ZrW2MoN2 (P4mm)
functional: HSE06 hybrid DFT
formation energy: -0.1 eV/atom

Cs5CuBi2 (R-3m), (11-20) facet, 9.7 Å film
functional: DFT (PBEsol)
IP: 2.3 eV

Ti3SnC (Cmcm), neutral Ti-site vacancy (V_Ti) (15-fold site), 30-atom cell
functional: HSE06 hybrid DFT
electronic density of states near the Fermi level (within about 0.4 eV): 0.506 states/eV per atom

TiCu4 (Pnma), (001) surface, 19.2 Å film
functional: BEEF-vdW
calculated Eg: 0.0 eV

Ga4N2PAs (Pm), neutral Ga on the As site (Ga_As), 32-atom cell
functional: HSE06 hybrid DFT
electronic density of states near the Fermi level (within about 0.4 eV): 0.068 states/eV per atom

Hf2CSn (R-3m)
functional: HSEsol
electronic density of states near the Fermi level (within about 0.4 eV): 0.372 states/eV per atom

LaPO4 (P6222), neutral P interstitial, 36-atom cell, from the pure elements
functional: DFT-LDA
remark: doubtful: it includes the strain energy of another functional's geometry
formation enthalpy: 3.2 eV

MoNi9Al2 (P4/mmm), Mn substituting for Ni (Mn_Ni) (site 4 of 4), 11.1% Mn
functional: DFT (PBEsol)
cell length a: 3.561 Å
c-axis lattice parameter: 10.59 Å
average bond length at the dopant site (12 nearest neighbors): 2.526 Å
per-atom volume change ΔV/V0: 1.011 %